DFT results

crystal  symmetry  method  result
12-µm-thick zinc-blende BP drift layer with a doping concentration of 2×10¹⁵ cm⁻³  -  PBE electron-phonon scattering with PBE bands corrected to HSE06, in an energy-diffusion equation  electron drift speed at breakdown 1.34 10⁷ cm/s
KMn2O4  C2/m  r2SCAN+U  maximum local magnetic moment 3.35 μ_B; magnetization 0.86 T
ordered Cs$_{0.5}$Li$_{0.5}$LuO$_2$  P6$_3$mc, No. 186  r²SCAN  crystallographic density D$_x$ 7.62 g/cm³; E$_{hull}$ (compound itself excluded from the hull) 53 meV per atom; energy of cohesion 5.76 eV per atom
CsTl$_2$F$_3$  P2$_1$/m, No. 11  r2SCAN+rVV10  net magnetization 0.00 μ_B/atom